First-principles data

Q: What does GGA-PBE give for In2GaPAs2 in P3m1?
A: The a-axis lattice constant is 4.219 Å and the c-axis length is 10.35 Å.

Task: estimate the GGA-PBE result for the point defect Al_Si in GeSi2O6 in C2 (with 12.5% aluminum).
Answer: a-axis lattice constant 8.860 Å, cell parameter along the b axis 5.062 Å, c-axis length 5.595 Å, mean dopant–neighbour distance over the 4 closest atoms 1.749 Å and relative change in volume per atom 2.076 %